Calculated properties

crystal  space group  system  functional  remark  result
Ru₂Pt₅AgAl₇  Cm  substitutional germanium impurity at the aluminum site (Ge_Al) (site 4 of 7), 1 in 21  DFT (r2SCAN)  -  lattice parameter along the a axis 6.935 Å; unit-cell edge length b 4.001 Å; lattice parameter c 18.84 Å; mean distance between the dopant and its 10 nearest neighbours 2.840 Å; relative change in mean atomic volume 0.141 %
VNi  P4/nmm  substitutional silver impurity at the nickel site (Ag_Ni), 1 in 16  AM05  -  density of states within about 0.4 eV of the Fermi energy 1.006 states/eV per atom
scheelite-type LiScF₄  -  -  optPBE-vdW  doubtful: it includes the strain energy of another functional's geometry  ΔH_f -3.80 eV/atom
BeHg₂Te₃  P3m1  substitutional silver impurity at the mercury site (Ag_Hg) (site 2 of 4), 6.25% Ag  WC  doubtful  net μ_spin per cell 0.449 Bohr magnetons; max. atomic spin moment m_s 0.030 Bohr magnetons
TaNb₂VN₄  P3m1  (112̄0) facet, 5.8 Å film  DFT (r2SCAN)  -  calculated energy gap 0.00 eV
Pt2Cu  -  (0001) film, about 13 Å thick, with Ni for the outermost Pt  DFT (LDA)  -  work function 5.29 eV
YScCu2O4  C2/m  -  MACE-MPA-0 (machine-learned potential)  -  atomic volume 14.5 A^3/atom
monoclinic BaIrO₃  C2/m  substitutional tin impurity at the iridium site (Sn_Ir) (site 2 of 4), 1 in 6  r2SCAN+rVV10  doubtful: it includes the strain energy of another functional's geometry  substitutional energy -2.04 eV
RuAgO₃  Pmmm  neutral oxygen monovacancy (V_O) (2-fold site), 30-atom cell, from the pure elements  DFT (PBEsol)  -  defect formation enthalpy ΔH_f 3.68 eV
TaCoCuAl  F4̄3m  (110) facet, 4.2 Å film  HISS+SOC  -  ionisation energy 4.78 eV
hexagonal WSi₂  P6₂22  substitutional lithium impurity at the tungsten site (Li_W), 1 in 9  N12  doubtful: it includes the strain energy of another functional's geometry  substitutional energy 1.32 eV
Ag₃Te₂  P2  substitutional gold impurity at the silver site (Au_Ag) (10-fold site), 1 in 18  DFT (PBEsol)  -  density of states within about 0.4 eV of the Fermi energy 0.445 states/eV per atom
YAu₂Ga₂  P4/nmm  (100) facet, 6.4 Å film  MS1  doubtful: it includes the strain energy of another functional's geometry  specific surface energy 1.21 J m⁻²
K₂AgVSe₄  Fddd  (100) facet, 5.9 Å film  hybrid DFT (HSE06)  -  net spin moment 0.12 μB per atom
Sc₂CuGe₂  C2/m  (010) facet, 4.0 Å film  DFT (r2SCAN)  -  density of states within about 0.2 eV of the Fermi energy 0.496 states/eV per atom
CoPt  -  thin (001)-oriented layer, about 7 Å thick, with Pd for the outermost Pt  hybrid DFT (HSE06)  -  work function 5.01 eV